First-principles data

intermetallic LaYNi₄Sn₂ in P6̄m2, hexagonal, Cu replacing Ni (next to 1 La, 4 Ni, 3 Sn and 3 Y), 1 in 16
functional: PBEsol
average DOS within approximately ±0.4 eV of the Fermi level: 0.695 states/eV per atom

Ti5NbRu6 in Immm, neutral Ti-on-Ru antisite (next to 1 Nb and 7 Ti), 24-atom cell
functional: r2SCAN+D3(BJ)
average DOS within approximately ±0.4 eV of the Fermi level: 0.460 states/eV per atom

intermetallic NbIr in Pmma, orthorhombic, Mo replacing Nb (site 2 of 2), 1 in 12
functional: r2SCAN
average DOS within approximately ±0.4 eV of the Fermi level: 0.783 states/eV per atom

intermetallic TaSn₂ in I4/mcm, tetragonal, neutral antisite Ta on the Sn sublattice, 24-atom cell
functional: HSE06
average DOS within approximately ±0.4 eV of the Fermi level: 0.364 states/eV per atom

Ta5Al3 in Cmmm, Si substituting for Al (next to 4 Al and 8 Ta), 1 in 12
functional: GAM
average DOS within approximately ±0.4 eV of the Fermi level: 0.533 states/eV per atom

intermetallic Ti₅Nb₅Mo₂ in C2/m, monoclinic
functional: r2SCAN
average DOS within approximately ±0.4 eV of the Fermi level: 1.359 states/eV per atom

intermetallic PtPd₆Ag in Fm3̄m, cubic
functional: HSE06
average DOS within approximately ±0.4 eV of the Fermi level: 0.984 states/eV per atom

hafnium nickel arsenide HfNi₇As₂ in I4/mmm, tetragonal, neutral Ni vacancy (4-fold site), 50-atom cell
functional: HSE06
average DOS within approximately ±0.4 eV of the Fermi level: 0.276 states/eV per atom

intermetallic La₂Au₃GaAl₄ in C222, orthorhombic
functional: r2SCAN
average DOS within approximately ±0.4 eV of the Fermi level: 0.419 states/eV per atom

zirconium titanium gallium antimonide Zr₃Ti₃GaSb₂ in P6̄2m, hexagonal, Bi replacing Sb, 1 in 6
functional: PBEsol
average DOS within approximately ±0.4 eV of the Fermi level: 0.601 states/eV per atom

intermetallic La₃Au₈In₃ in P1̄, triclinic
functional: PBEsol
average DOS within approximately ±0.4 eV of the Fermi level: 0.521 states/eV per atom

vanadium germanide V₁₀Ge₇ in P3̄1m, trigonal, Sb replacing Ge (12-fold site), 1 in 14
functional: HSEsol
average DOS within approximately ±0.4 eV of the Fermi level: 0.502 states/eV per atom